Compound, Space group, Method, Result
orthorhombic Sc2PtGe6(061), Cmmm, DFT (r2SCAN), work function 4.36 eV
tetragonal NaMgZnAlTe4(110), I-4, DFT (r2SCAN), surface energy 0.35 J/m2
tetragonal K2SeCl4, I4/mmm, G0W0 with spin-orbit coupling, calculated band gap 4.73 eV
trigonal TiV2N3, P-3m1, DFT (r2SCAN), largest atomic moment 1.27 μB; magnetisation 0.00 T; size of the spin polarisation at Fermi level 0.00 %; lead of parallel spins over the best other order -160 meV per magnetic atom
hexagonal MgSe(11-28), P6_3/mmc, DFT (r2SCAN), surface energy 0.60 J/m2
orthorhombic MgAl2SiP4, Pmn2_1, DFT (r2SCAN), formation energy -0.63 eV/atom
orthorhombic Ca3Sn2O7, Amm2, DFT (r2SCAN), bulk modulus 139 GPa
orthorhombic Pb3SnTe4, Pmm2, r²SCAN+rVV10, density 7.70 g/cm³; energy above competing phases 4 meV/atom; cohesive energy 3.28 eV/atom